Formula & Space group & System & Functional & Distance between O and its nearest neighbor Zn in the 0 charge state [Å] & Oxygen displacement from the lattice site in the 0 charge state [Å] \\
\hline
Zn$_4$SeS$_3$ & P$\bar{4}$3m, No. 215 & $\mathrm{O_{Se}}$, ordered alloy & DD-RSH-CAM & 2.03 & 0.01 \\